| Compound | Case | Functional | Remark | Result |
|---|---|---|---|---|
| bare Si0.5Ge0.5(100) in the p(2×2) buckled-dimer reconstruction | C atom (bonded to H and 2 C; one of 5 alike) of intact adsorbed aniline, coverage 0.82 × 10¹⁴ cm⁻² | HSE06 ΔSCF on r2SCAN+rVV10 geometries | not checked against measurements; one random arrangement of the alloy; less sure, as electrons probably drifted into a level that the hole pulls down | core-level C 1s binding-energy shift relative to C bonded to H and 2 C in gaseous aniline, a mean over 5 such atoms 0.16 eV |
| alpha-Al2O3 | substitutional Ga on the Al site paired with substitutional N on the O site, ground-state configuration in each charge state | r²SCAN | the spin is unsure; not checked against measurements | relaxation volume in charge state +1 with the Fermi level at the valence band maximum 6.5 Å^3; Ω_rel for q = +1 with E_F at the conduction-band minimum 14.5 Å^3; dΔE_f/dε for (001) in-plane biaxial strain (positive in tension), q = +1, ε_F = 0 at the VBM -153 meV/%; strain derivative of the defect formation energy for uniaxial stress along [100] (tensile strain positive), charge state +1, E_F at the VBM, minimum over defect orientations -81 meV/%; strain coefficient of the formation energy (tension positive) for uniaxial loading along [100] with free lateral relaxation, most positive over orientations, charge +1, Fermi level at E_V -28 meV/% |
| orthorhombic (Pca2_1) HfO2(001) ferroelectric capacitor with Hf-terminated HfN(111) electrodes at zero bias | abrupt-interface monodomain model, film of 8 cation planes numbered in the direction P points, HfN (rock salt) epitaxially strained to the film, P vs. cubic fluorite | r2SCAN+rVV10 | not checked against measurements; the electrode is strained by up to 5.8% | g(E_F) for cation layer 1 0.11 per eV per cation; g(E_F) for cation layer 2 0.0053 per eV per cation; g(E_F) for cation layer 3 0.00036 per eV per cation; g(E_F) for cation layer 4 4.7e-05 per eV per cation; g(E_F) for cation layer 5 0.00010 per eV per cation; g(E_F) for cation layer 6 0.0014 per eV per cation |
| amorphous indium gallium zinc oxide with an atomic ratio of In:Ga:Zn = 2:3:1 | In atom (neighbours O at 2.11, 2.12, 2.17, 2.27 and 2.30 Å; H at 1.98 Å; nearest metal In at 3.18 Å; 1.97 Å from the defect) at an O vacancy holding one H (charge +1; as H on metal; the missing O was bonded to 3 In; nearest metals In at 2.0 Å, In at 2.1 Å, In at 2.4 Å, Ga at 3.1 Å and Zn at 3.3 Å) | r2SCAN ΔSCF | not checked against measurements; a learned potential made the glass; without the cell's charged background, about 0.2 eV higher per unit of positive charge | In 3d chemical shift in binding energy, referenced to the average of all In sites in the defect-free film 0.01 eV |
| neutral hydrolysis of the Si-O bond of Si(C6H5)(OH)2-OSiH3 in water (cluster model of a low-k film or silane monolayer) | 3 additional explicit water molecules, pure water, associative mechanism | PBE0-D3(BJ)/SMD//B3LYP-D4 | this method missed its lab check; the change with temperature is unreliable | common logarithm of the transition-state theory (TST) rate per bond per second in pure water at 80 °C -1.0; common logarithm of the transition-state theory (TST) rate per bond per second in pure water at 160 °C -0.1 |
| O interstitial close to the Ge(001)/HfO2 interface | 5.9 Å into the amorphous HfO2 from interface 1, the upper (001) face of Ge against HfO2, bonded to 3 Hf + 1 O at charge 0, bonded to 3 Hf at charge -2 | HSE06 | one site in one model | net spin moment of the cell at charge 0 0.00 μ_B; nearest-neighbor distance of the O atom, to O, charge state 0 1.416 angstrom; atomic charge of O in the intrinsic atomic orbital basis, charge state 0 -0.39 e |
| amorphous indium gallium zinc oxide with an atomic ratio of In:Ga:Zn = 1:2:1 | In atom (bonded to 5 O; to 6 O without the defect; 3.36 Å from the defect) at an O vacancy (charge 0; the missing O was bonded to 1 In and 2 Ga; nearest metals Ga at 1.4 Å, Ga at 1.5 Å, In at 3.3 Å, In at 3.4 Å and Ga at 3.5 Å) | HSE06 on r2SCAN geometries | such values missed their lab check, which had only other elements; a learned potential made the glass; includes a lasting rearrangement of the glass | indium-115 quadrupolar coupling C_Q -320 MHz |
| silicon (100)-(2×1) with a single bromine on each dimer atom | etch step (*Si)2(*SiBr)SiBr + F(g) → (*Si)2SiBrF + *SiBr• (F• breaking the Si-Si dimer bond), surface unit cell of 1.18 nm² | rev-vdW-DF2//r2SCAN+rVV10 | r2SCAN+rVV10 missed its lab check on barriers; a barrierless path may exist; a lower path may exist; its electronic state is in doubt; other bonds change too; semilocal DFT tends to lower or remove radicals' barriers; the etchant has already bound at the start; the path was followed in a higher electronic state; the saddle may be that of another motion | activation energy from the initial state 0.31 eV; apparent activation barrier relative to the separated reactants -3.03 eV |
| low quartz (SiO2) | substitutional Zr on the Si site paired with the O self-interstitial, net spin moment: 1 μB for charge -1, 0 μB for charge -2, metastable defect configuration for charge -1 | r²SCAN | this method missed its lab check | (1−/2−) charge transition level above the VBM 3.31 eV; (1−/2−) charge transition level below the CBM 3.30 eV |
| bare, distorted (100) surface of cubic TaN | surface Ta atom (bonded to 5 N, and to Cl of the adsorbate; 0.7 Å below the adsorbate-free surface's top heavy atom; one of 2 alike) beside intact adsorbed MoOCl4, coverage 0.65 × 10¹⁴ cm⁻² | PBEsol ΔSCF on r2SCAN+rVV10 geometries | its lab check passed, but had no case like this; the thin slab distorts; the surface is metastable, as it has a lower form; partly dissociated, with a bond stretched by over 18%; the slab is probably too thin, so it may be 0.4 eV off; at best metastable, as a reacted form is lower | Ta 4f7/2 relative binding energy (substrate line set to zero) 0.01 eV |
| amorphous ternary oxide containing gallium and zinc in a mole ratio of 5 to 1 | O vacancy holding one H (charge 0; as H on metal; the missing O was bonded to 2 Ga and 2 Zn; nearest metals Zn at 1.8 Å, Ga at 1.9 Å, Ga at 2.0 Å, Zn at 2.2 Å and Ga at 3.3 Å) | HSE06 | not checked against measurements; a learned potential made the glass; it may ionize in a larger cell | energy with respect to the mean of the two adjacent charge states (positive means this state is never stable) 0.56 eV |
| SiH(NMe2)3 adsorbed on fluorinated rutile TiO2(110), with 5.2 terminal F and 5.2 bridging F per nm² | coverage 0.87 per nm², intact | r2SCAN+rVV10 | not checked against measurements; the gap nearly closes, so it's sensitive to the cell and method; depends on the slab's thickness; the surface is metastable, as it has a lower form; at best metastable, as a reacted form is lower in r2SCAN+rVV10 | binding energy to the surface (negative if bound) -1.22 eV |